[HSE06] FeRuPt4 (space group Cmmm, no. 65): DOS near EF (about ±0.4 eV) = 0.466 states/eV per atom, near-EF spin polarization = 7.75 %, largest on-site spin moment = 3.751 μ_B
[HSE06] NbRu (space group Cmmm): DOS near EF (about ±0.4 eV) = 0.709 states/eV per atom, max. Γ phonon freq. (computed cell) = 244.5 cm-1